Computed values

When Ge substituting for P in BaHfP2O8 [C2/m] (1 in 6) is calculated with DFT (PBEsol), the net spin moment of the cell is 1 μB and the largest spin moment on one atom is 0.457 μB.
We ran DFT (PBEsol) on Te substituting for I (next to 2 In, 1 Na and 3 Rb) in Rb2NaInI4 [P2/m] (1 in 16) and found that its net spin moment of the cell is 1 μB and its largest spin moment on one atom is 0.217 μB.
We ran r2SCAN+D3(BJ)-ATM on a neutral O monovacancy (VO) (4-fold site) in monoclinic LiRuBi2O6 [P21/c, no. 14] (40-atom simulation cell) (remark: not the ground state) and found that its net spin moment of the cell is 10 μB and its largest spin moment on one atom is 1.604 μB.
We ran HLE16 on a neutral Cu interstitial in Sr4PbO5 [I4] (30-atom cell) and found that its net spin moment of the cell is 1.001 μB and its largest spin moment on one atom is 0.305 μB.
We ran N12 on S at the O position (SO) (6-fold site) in 6H-perovskite Ba3LaRu2O9 (on 1 of 18 sublattice sites) (remark: doubtful: the moment doesn't fit the electron count, so bands are partly filled on this k-mesh) and found that its net spin moment of the cell is 5.828 μB and its largest spin moment on one atom is 0.940 μB.
When vanadium at the Si position in HP3-SiS2 (on 1 of 8 sublattice sites) is calculated with LDA+U, the net spin moment of the cell is 1 μB and the largest spin moment on one atom is 1.098 μB.
We ran HSE06 hybrid DFT on a neutral C interstitial in Fe4NiGa2 [R-3m] (28-atom cell) (remark: doubtful) and found that its net spin moment of the cell is 43.84 μB.
We ran r2SCAN+D3(BJ) on Mo at the Ta position (MoTa) in orthorhombic Bi3TaO7 [C2221, no. 20] (on 1 of 4 sublattice sites) and found that its net spin moment of the cell is 1 μB.
We ran rVV10 on Cr at the S position (CrS) in rhombohedral GaS [R-3m, no. 166] (12.5% Cr-doped) and found that its net spin moment of the cell is 4 μB and its largest spin moment on one atom is 3.655 μB.
We ran DFT (PBEsol) on Sn substituting for As (9-fold site) in CsRb3Cu2As2 [Pm] (12.5% Sn) and found that its net spin moment of the cell is 1 μB and its largest spin moment on one atom is 0.121 μB.
We ran r2SCAN meta-GGA on a neutral O interstitial in Hf2WIrO8 [Cmmm] (24-atom cell) (remark: doubtful) and found that its net spin moment of the cell is 0.000 μB and its largest spin moment on one atom is 0.000 μB.
We ran WC on Hg at the Ga position (HgGa) in tetragonal Ga2S2Se [I41md, no. 109] (on 1 of 12 sublattice sites) (remark: doubtful: the moment doesn't fit the electron count, so bands are partly filled on this k-mesh) and found that its net spin moment of the cell is 0.775 μB and its largest spin moment on one atom is 0.131 μB.
We ran PBEsol+U on Cr at the Ti position (CrTi) in rhombohedral BaTiO3 [R3m, no. 160] (25% Cr-doped) and found that its net spin moment of the cell is 2 μB and its largest spin moment on one atom is 1.847 μB.
When Fe at the Al position (FeAl) in chalcopyrite AgAlS2 (25% Fe-doped) is calculated with r2SCAN+rVV10, the net spin moment of the cell is 5 μB and the largest spin moment on one atom is 3.679 μB.
When Mg at the Ag position (MgAg) in monoclinic AgC4N3 [Cm, no. 8] (on 1 of 4 sublattice sites) is calculated with HSE06+D3(BJ) (remark: doubtful), the net spin moment of the cell is 0.000 μB and the largest spin moment on one atom is 0.000 μB.
We ran DFT (PBEsol) on a neutral B monovacancy (VB) in hexagonal BaAlBO3F2 [P63/m, no. 176] (48-atom simulation cell) and found that its net spin moment of the cell is 3 μB and its largest spin moment on one atom is 0.809 μB.